DFT results

We ran HSE06-D3(BJ)//r2SCAN+rVV10 on the reaction MoO2Br2 → MoOBr2(H)* + O* (in which its Mo-O bond parts, with what it took from the surface in brackets) on Si(100)-(2×1) with H-Si-Si-H surface dimers (one H per dimer atom) (in-plane cell area 1.18 nm²) (remark: r2SCAN+rVV10 missed its lab check on barriers) and found that its activation barrier (from the adsorbed state) is 0.95 eV, its transition-state energy (relative to the separated reactants) is 0.24 eV and its largest barrier from a minimum on the path itself is 0.83 eV.
When the etch step (*N)2(*NH)SiCl + HF(g) + NH3(g) → (*N)2(*NH)SiF + HCl(g) + NH3(g) (HF replacing Cl, with NH3 as the proton's relay) on Cl/NH-terminated β-Si3N4(0001) (6.0 Cl/nm², 6.0 NH/nm²) (A_cell = 1.50 nm²) is calculated with HSE06-D3(BJ)//r2SCAN+rVV10 with a CCSD(T) cluster correction (remark: r2SCAN+rVV10 missed its lab check on barriers; a higher saddle may lie on the way; the saddle covers only a later part of the step), the activation barrier (from the adsorbed state) is 0.95 eV, the transition-state energy (relative to the separated reactants) is 0.24 eV and the overall barrier (largest rise from any state to a later one, desorption included) is 0.95 eV.
When the reaction N-H* + HfCp(NMe2)3 → N-Hf(C5H5)(NMe2)2* + HNMe2 (HfCp(NMe2)3 = (cyclopentadienyl)tris(dimethylamido)hafnium) on amorphous Si2N2O surface terminated with 1.7 NH2, 3.4 OH and 3.4 NH groups per nm² (in-plane cell area 1.18 nm²) is calculated with optB88-vdW//r2SCAN+rVV10 (remark: r2SCAN+rVV10 missed its lab check on barriers; a lower path may exist; its edge-sharing tetrahedra may be unusually reactive; one patch of a glass that a learned potential made; the slab has a lower form), the activation barrier (from the adsorbed state) is 0.61 eV and the transition-state energy (relative to the separated reactants) is -0.53 eV.
When the reaction W(CO)6 → W(CO)5* + CO* at a full inhibitor layer of butanethiol (bound by BuSH → C4H9S* + ½ H2; 5.6 per nm²), less one molecule per cell, on clean TiN(100) (in-plane cell area 1.78 nm²) is calculated with r2SCAN+rVV10 (remark: not checked against measurements; a structure isn't fully relaxed; an unconfirmed saddle; the reference layer relaxed to a lower form), the activation barrier (from the adsorbed state) is 2.86 eV.
When the etch step *Mo + *F → MoF(g) (the Mo is an adatom, and takes F from the terrace) on Mo(110) with 0.9 F per nm² on its terrace (1.12 nm² cell) is calculated with rev-vdW-DF2//r2SCAN+rVV10 (remark: not checked against measurements; a higher saddle may lie on the way), the activation barrier is 0.41 eV and the reverse barrier (from the adsorbed products) is 0.28 eV.
We ran ωB97M-V//r2SCAN+rVV10 on the reaction F* + MoOCl4 → MoOFCl4* (bound by one of its O in the place of that F) on amorphous Al2O3 surface with 7.2 F atoms per nm² (in-plane cell area 1.11 nm²) (remark: r2SCAN+rVV10 missed its lab check on barriers; includes a rearrangement of the surface; one patch of a glass that a learned potential made; the slab has a lower form) and found that its activation barrier (from the adsorbed state) is 1.38 eV.
When the reaction H* + H* → H2(g) (recombinative desorption) at an adatom and the nearest rest atom (N-H and Al-H) on H-covered AlN(0001)-2×2 with N adatoms (1.00 nm² cell) is calculated with HSE06-D3(BJ)//r2SCAN+rVV10 (remark: r2SCAN+rVV10 missed its lab check on barriers), the activation barrier is 3.02 eV and the reverse barrier (from the adsorbed products) is 0.21 eV.
When the ligand transfer F* + B(CH3)3 → CH3* + BF(CH3)2, which hands CH3 to a top Zn atom (originally bonded to 4 F and 1 O) on fluorinated wurtzite ZnO(10-10), with 11.9 F per nm² (1.34 nm² cell) is calculated with r2SCAN+rVV10 (remark: this method missed its lab check on barriers; the surface is metastable, as it has a lower form), the activation barrier (from the adsorbed state) is 0.61 eV, the transition-state energy (relative to the separated reactants) is 0.11 eV, the reverse barrier (from the adsorbed products) is 0.74 eV and the overall barrier (largest rise from any state to a later one, desorption included) is 0.62 eV.
We ran r2SCAN+rVV10 on the etch step (*O)Si(CH3)3 + HI(g) → (*O)SiI(CH3)2 + CH4(g) (HI replacing CH3) on TMS-capped α-cristobalite SiO2(101) (2.4 OTMS/nm², 2.4 OH/nm²) (1.63 nm² slab cell) (remark: this method missed its lab check on barriers) and found that its activation barrier (from the adsorbed state) is 1.27 eV, its transition-state energy (relative to the separated reactants) is 1.11 eV, its reverse barrier (from the adsorbed products) is 2.34 eV and its overall barrier (largest rise from any state to a later one, desorption included) is 1.27 eV.
When the reaction Cl* + H* → HCl(g) (recombinative desorption) at the two atoms of one dimer (Ge-Cl and Ge-H) on otherwise H-covered Si(001)-2×1 (2.36 nm² cell) is calculated with r2SCAN+rVV10 (remark: this method missed its lab check on barriers; no saddle was found), the activation barrier is 2.21 eV.
When the reaction O-H* + Mo(PhEt)2 → O-Mo(PhEt)(PhEt·H)* (Mo(PhEt)2 = bis(ethylbenzene)molybdenum) on amorphous TiO2 film surface with an areal OH density of 4.1/nm² (in-plane cell area 1.46 nm²) is calculated with HSE06-D3(BJ)//r2SCAN+rVV10 (remark: r2SCAN+rVV10 missed its lab check on barriers; a lower path may exist; a spin crossing wasn't calculated; a structure isn't fully relaxed; an electron probably moves on adsorption; its electronic state is in doubt; one patch of a glass that a learned potential made; the adsorbed molecule is an ion; the path was followed in a higher electronic state), the activation barrier (from the adsorbed state) is 2.00 eV.
We ran RPBE//r2SCAN+rVV10 on the etch step *PH + HF(g) → F (on 2 In) + *PH-H (HF splitting its H-F bond) on InP(100)-(2×2), ending in P dimers with one H each (1.39 nm² slab cell) (remark: not checked against measurements) and found that its activation barrier (from the adsorbed state) is 0.64 eV, its transition-state energy (relative to the separated reactants) is 0.49 eV and its reverse barrier is 0.75 eV.
When the reaction butanal → C4H7O* + H* (as an enolate) on amorphous HfO2 with 6.7 OH per nm² (1.19 nm² cell) is calculated with ωB97M-V//r2SCAN+rVV10 (remark: r2SCAN+rVV10 missed its lab check on barriers; one patch of a glass that a learned potential made), the activation barrier (from the adsorbed state) is 1.20 eV and the transition-state energy (relative to the separated reactants) is -0.08 eV.
When the reaction Ta-O + H2O → Ta-OH + H-O of one molecule with one Ta-O bond in Ta2O5 in the amorphous state (at the bond site of the lowest-energy saddle point identified) is calculated with r2SCAN+rVV10 (remark: barely checked against measurements; a learned potential made the glass; probably about 0.2 eV too low, to judge by coupled cluster on molecules; the search is unsure in glasses with a metal; the attacked bond doesn't fully break; includes the molecule's move from another atom, where it may react more easily), the activation barrier (from the molecule's lowest state beside the bond) is 0.37 eV.
We ran rev-vdW-DF2//r2SCAN+rVV10 on the reaction phenol → C6H5O* + H* (by C-H scission) on Cu (111), bare (in-plane cell area 0.88 nm²) (remark: r2SCAN+rVV10 missed its lab check on barriers) and found that its activation barrier (from the adsorbed state) is 1.51 eV and its transition-state energy (relative to the separated reactants) is 0.85 eV.
We ran ωB97M-V//r2SCAN+rVV10 with a CCSD(T) cluster correction on the reaction H(g) + Cl* → HCl(g) (abstraction by a radical) at a surface Si atom on 4H-SiC (11-20) surface with the remaining sites H-covered (H* on an C next to the site, 1.07 nm² cell) (remark: r2SCAN+rVV10 missed its lab check on barriers) and found that its activation barrier (from the adsorbed state) is 0.75 eV, its transition-state energy (relative to the separated reactants) is 0.78 eV, its reverse barrier (from the adsorbed products) is 0.58 eV and its overall barrier (largest rise from any state to a later one, desorption included) is 0.78 eV.
When the etch step *InF4 + *O + HF(g) + HF(g) → *InF4-F + *O-H + HF(g) (HF splitting its H-F bond over InF4 and O, with a second HF as the proton's relay) on F-covered bixbyite In2O3(111) with 10.1 F atoms per nm² (1.78 nm² slab cell) is calculated with RPBE//r2SCAN+rVV10 (remark: not checked against measurements; a barrierless path may exist; a higher saddle may lie on the way; other bonds change too; the saddle covers only a later part of the step; the saddle may be that of another motion; the surface has many forms, and lower ones may exist), the activation barrier (from the adsorbed state) is 0.40 eV and the overall barrier (largest rise from any state to a later one, desorption included) is 0.54 eV.
We ran HSE06-D3(BJ)//r2SCAN+rVV10 on the reaction AlMe2(OiPr) → AlMe(OiPr)* + Me* (AlMe2(OiPr) = isopropoxodimethylaluminium) on Cu2O(100) with 5.6 bridging OH per nm² (a model of copper's native oxide) (1.43 nm² cell) (remark: r2SCAN+rVV10 missed its lab check on barriers; includes a rearrangement of the surface) and found that its activation barrier (from the adsorbed state) is 1.30 eV.
When the reaction Si-O + H2O → Si-OH + H-O of one molecule with one Si-O bond in HfSiO4 in the amorphous state (at the bond site of the lowest-energy saddle point identified) is calculated with r2SCAN+rVV10 (remark: barely checked against measurements; a learned potential made the glass; probably about 0.2 eV too low, to judge by coupled cluster on molecules; the search is unsure in glasses with a metal; the attacked bond doesn't fully break; includes the molecule's move from another atom, where it may react more easily), the activation barrier (from the molecule's lowest state beside the bond) is 1.37 eV.
When the reaction MoCp2H2 → MoH(C5H5)2* + H* (MoCp2H2 = bis(cyclopentadienyl)dihydridomolybdenum) on bare C54-TiSi2(001) (1.57 nm² cell) is calculated with r2SCAN+rVV10 (remark: this method missed its lab check on barriers; a higher saddle may lie on the way; the adsorbed molecule has a nearly broken bond; the slab has a lower form), the activation barrier (from the adsorbed state) is 0.34 eV.
We ran optB88-vdW//r2SCAN+rVV10 on the reaction C4H7O* → C3H7* + CO* at a full inhibitor layer of butanoic acid (bound by nPrCOOH → C4H7O* + O* + ½ H2; 4.0 per nm²) on W (110), bare (in-plane cell area 1.48 nm²) (remark: r2SCAN+rVV10 missed its lab check on layers' densities and losses) and found that its activation barrier is 1.76 eV.
We ran ωB97M-V//r2SCAN+rVV10 on the ligand transfer F* + GaCl3 → Cl* + GaFCl2, which hands Cl to the added Al atom (originally bonded to 5 F) on AlF3/α-AlF3(01-12) with one AlF3 unit added (1.92 nm² slab cell) (remark: r2SCAN+rVV10 missed its lab check on barriers; a higher saddle may lie on the way; a lower path may exist; the barrier may be largely the molecule's release from another site) and found that its activation barrier (from the adsorbed state) is 2.04 eV, its transition-state energy (relative to the separated reactants) is 0.09 eV, its reverse barrier (from the adsorbed products) is 1.01 eV and its overall barrier (largest rise from any state to a later one, desorption included) is 2.59 eV.
We ran RPBE//r2SCAN+rVV10 on the reaction WF4* → WF3* + F* (further dissociation; following WF6 → WF5* + F* and then WF5* → WF4* + F*; the grafted W is bonded to three Ru of the surface) on Ru(0001) surface, no adsorbates or surface termination groups (in-plane supercell area 1.01 nm²) (remark: not checked against measurements) and found that its activation barrier is 1.23 eV and its reverse barrier is 0.11 eV.
When the reaction H* + H* → H2(g) (recombinative desorption) at the two atoms of one dimer (Ge-H and Sn-H) on otherwise Cl-terminated Ge(001)-(2×1) (in-plane supercell area 2.56 nm²) is calculated with RPBE//r2SCAN+rVV10 (remark: r2SCAN+rVV10 missed its lab check on barriers; the surface rearranged as it relaxed), the activation barrier is 1.49 eV and the reverse barrier (from the adsorbed products) is 1.07 eV.